Calculated properties

Cs5AuAs2 (cesium gold arsenide) (space group R-3m) by r2SCAN -> theoretical direct band gap 1.446 eV
Ta-Au compound Ta7Au6 (space group R-3m) by PET-OMAD-S (machine-learned potential) -> atomic volume 17.4 Å³ per atom
GeSb2Zr6 (space group P-62m), P-62m site ordering, fraction of unlike pairs = 42% by r2SCAN-L -> density of states within about 0.4 eV of the Fermi energy 0.605 states/eV per atom
GeI2O2Sn (space group P4mm) by r2SCAN -> theoretical VBM–CBM gap 0.00 eV